Computed values

Task: estimate the hybrid DFT (HSE06) result for a Nb-on-Si substitution (Nb_Si) in 3C-silicon carbide (space group F4̄3m, No. 216) (remark: a further charge may be stable).
Answer: most positive thermodynamically stable charge state 1 e and lowest charge state that is stable 0.00 e

Q: What does hybrid DFT (HSE06) give for a B-on-Li substitution (B_Li) in ferroelectric lithium tantalate (remark: a further charge may be stable)?
A: The most positive thermodynamically stable charge state is 2 e and the lowest charge state that is stable is 0.00 e.

Q: What does r2SCAN with HSE06 band edges give for the Ag interstitial (Agᵢ) in zinc-blende GeSi (space group F4̄3m, No. 216) (remark: a lower state may be missing)?
A: The most positive thermodynamically stable charge state is 1 e and the lowest charge state that is stable is 0.00 e.

Task: estimate the DD-RSH-CAM result for a Nb-on-Hf substitution (Nb_Hf) in CdI2-type hafnium disulfide (remark: this method missed its lab check).
Answer: most positive thermodynamically stable charge state 1 e and lowest charge state that is stable -1 e

Task: estimate the hybrid DFT (HSE06) result for a Si-on-In substitution (Si_In) in zinc-blende indium antimonide (space group F4̄3m, No. 216) (remark: this method missed its lab check).
Answer: most positive thermodynamically stable charge state 1 e and lowest charge state that is stable 0.00 e

Q: What does r2SCAN with HSE06 band edges give for a Mg-on-Al substitution (Mg_Al) in sapphire (alumina) (remark: a further charge may be stable; this method missed its lab check)?
A: The most positive thermodynamically stable charge state is 0.00 e and the lowest charge state that is stable is -1 e.

Task: estimate the r2SCAN+rVV10 with HSE06 band edges result for a S-on-N substitution (S_N) in h-boron nitride (space group P6₃/mmc, No. 194) (remark: this method missed its lab check).
Answer: most positive thermodynamically stable charge state 1 e and lowest charge state that is stable -1 e

Task: estimate the r2SCAN with HSE06 band edges result for a Nb-on-Si substitution (Nb_Si) in quartz (silica) (space group P3₂21, No. 154) (remark: this method missed its lab check).
Answer: most positive thermodynamically stable charge state 1 e and lowest charge state that is stable -2 e